First-principles data

Within GGA-PBE, a (11-20)-oriented Lu2Pt2BiSb surface (R3m, no. 160) (thickness t = 4.6 Å) is found to have a calculated band gap Eg of 0.00 eV. A (111) thin film of Ni3Fe (≈8 Å thick, Ni → Pt substitution at the outermost Ni sites) was studied in AM05, where its calculated band gap Eg equals 0.00 eV. Within HSE06@PBE, 2H-AlN is found to have a calculated band gap Eg of 5.54 eV. Measurements on it find a band gap of 6.2 eV (wurtzite, 300 K, direct). In2GaSe3 (Cm, no. 8) was studied in PBE+D3, where its calculated band gap Eg equals 0.41 eV.